DFT results

Sn4GaMg3 (Pmmm) by PBEsol → density of states within about 0.2 eV of the Fermi level 0.437 states/eV per atom
CaZn2Si2 (I4/mmm), on the lattice of CaAu2Si2 by PBEsol → density of states within about 0.2 eV of the Fermi level 0.178 states/eV per atom